Simulation summary

| crystal | symmetry | case | functional | remark | result |
|---|---|---|---|---|---|
| amorphous oxide of In and Ga in the atomic ratio 1:2 | - | In atom (neighbours O at 2.14, 2.17, 2.18, 2.19, 2.24 and 2.32 Å; nearest metal Ga at 3.10 Å; 4.77 Å from the defect) at an O vacancy holding one H (charge 0; as H on metal; the missing O was bonded to 2 In and 1 Ga; nearest metals Ga at 1.6 Å, In at 2.2 Å, In at 2.7 Å, Ga at 3.1 Å and Ga at 3.4 Å) | r2SCAN meta-GGA | not checked against measurements; a learned potential made the glass; this method's Ga and In couplings were 30 to 70% too small in two measured radicals; the isotropic part lacks core polarization; this form is never the stable one in HSE06 | ¹¹⁵In hyperfine tensor average (Axx + Ayy + Azz)/3 103 MHz; weakest principal hyperfine coupling to the indium-115 nucleus 101 MHz; A_mid(¹¹⁵In) (hyperfine principal value of intermediate magnitude) 101 MHz; ¹¹⁵In hyperfine coupling tensor principal component (largest in magnitude) 109 MHz |
| pristine Pt(111) | - | MoO2Cl2 adsorbed on a full inhibitor layer of bis(dimethylamino)dimethylsilane (bound by SiMe2(NMe2)2 → SiC6H17N2* + ½ H2; 1.2 per nm²), 1.67 nm² cell, gas at 10 Pa | transition-state theory on r2SCAN+rVV10 | not checked against measurements; with estimated vibrations | log10 of the equilibrium site occupancy (fraction of sites) by the intact molecule at 400 °C, neglecting reactions -1.2 |
| gas-phase dissociative ionization e⁻ + Co(NMe2)2 → Co(NMe2)⁺ + NMe2 + 2 e⁻ | - | - | ωB97M-V//ωB97X-D3(BJ) | not checked against measurements | thermodynamic threshold energy at 0 K 9.59 eV |
| the reaction WCl5(g) + 9/4 Si2H6(g) → WSi2(s) + 5/2 SiCl2(g) + 27/4 H2(g) | - | - | optB88-vdW//rev-vdW-DF2 | this method missed its lab check, putting depositions too far uphill | ZPE-uncorrected reaction energy (electronic energies only) -0.78 eV; ΔG at 200 °C with each gas at 1 bar -4.38 eV; ΔG at 300 °C with each gas at 1 bar -5.05 eV; ΔG at 400 °C with each gas at 1 bar -5.72 eV |
| the aqueous reaction HF + Ge(SiH3)(OSiH3)3 → GeF(OSiH3)3 + SiH4 | - | undissociated molecules at 1 mol/L in pure water, no explicit solvent | ωB97M-V/C-PCM//B3LYP-D4 | checked against only a few measurements | Gibbs free energy of reaction at 25 °C -39.3 kJ/mol |
| freestanding ZrO2 membrane with (001) faces and 6 cation layers, derived from the polar oIII polymorph (Pca2_1) | - | polar axis c, 1×2 cell, with 2 × (OH⁻ added on the positive face and H⁺ added on the negative face), doped with 1 Sr for Zr and 1 O vacancy per 53 Å² cell, dopants in the outermost cation layer at the polarization's negative face | LDA on r2SCAN+rVV10 geometries | not checked against measurements; sensitive to the arrangement of H | dopant-induced shift in the vacuum-level step ΔE_vac (P+ surface minus P− surface) -0.75 eV |
| H on O's site in a stack of orthorhombic Hf0.5Zr0.5O2 between W(001) electrodes with 6.0 more O per nm² | - | 1.2 Å from the electrode's outer plane at interface 1, at a site bonded to 1 W + 2 Zr, 7.5×10¹³ per cm² | HSE06 hybrid DFT | one site in one model; the defect moves or rebonds away from this site; includes another atom's leaving its site | Bader electron transfer from the defect to the electrode 0.49; Bader charge of the H atom -0.51 e |
| alpha-Ga2O3 | R-3c | Si_Ga, charge +1, no free-carrier scattering, 1e20 defects/cm³ | r2SCAN + T-matrix and Boltzmann transport | this method missed its lab check on dopants that give free carriers; the defect's scattering is probably a little low | κL (⊥ c, 300 K) 15.1 W/m·K; κph(300 K) along c 15.9 W/m·K |